hawleyite (CdS), Si at an interstitial site, in the growth that favours it most, with chemical potentials relative to the elements of 0 eV for Si
functional: r2SCAN with HSE06 band edges
remark: a lower state may be missing; the guest may have taken a host atom's site; an unsure finite-size correction; not checked against measurements
formation energy at the VBM for charge state +4: -1.95 eV

h-BN (P63/mmc), Re dopant on a B site, with the pure elements as reservoirs
functional: hybrid DFT (HSE06)
remark: a hybrid suits this metal reservoir poorly; not checked against measurements
formation energy at the VBM for charge state -2: 17.48 eV